DFT results

Compound & Symmetry & Case & Functional & Remark & Formation energy [eV] \\
\hline
Ca2Rh3NiGa4 & P-4m2 & neutral Ga vacancy (site 2 of 3), 30 atoms per supercell, pure elements as reference & PET-MAD-S 1.6 (machine-learned potential) & - & 1.89 \\
KBa3Nb4O12 & P4/mmm & neutral Nb vacancy, 40 atoms per supercell, pure elements as reference & r2SCAN+SOC & doubtful & 3.51 \\
In5As3S3 & Pm & neutral In vacancy (next to 3 As and 1 S), 33 atoms per supercell, pure elements as reference & optB88-vdW & doubtful: it includes the strain energy of another functional's geometry & 3.03 \\
BaAgZn2 & R-3m & neutral N in an interstitial position, 32 atoms per supercell, pure elements as reference & WC & doubtful: it includes the strain energy of another functional's geometry & -0.74 \\